r2SCAN meta-GGA gives Rh5V4 (space group I4/mmm, #139) an electron occupation of the 3d subshell per vanadium atom of 3.8, an occupied V 3d band centre relative to E_F of -2.11 eV, an electron occupation of the 4d subshell per rhodium atom of 8.2 and an occupied Rh 4d band centre relative to E_F of -3.33 eV. r2SCAN+rVV10 gives ClKSe2U (space group P2_1/m, #11) an electron occupation of the 3p subshell per potassium atom of 6.0, an occupied K 3p band centre relative to E_F of -14.15 eV, an electron occupation of the 6d subshell per uranium atom of 2.3, an electron occupation of the 5f subshell per uranium atom of 2.8, an occupied U 5f band centre relative to E_F of -1.23 eV and an electron occupation of the 4p subshell per selenium atom of 4.5.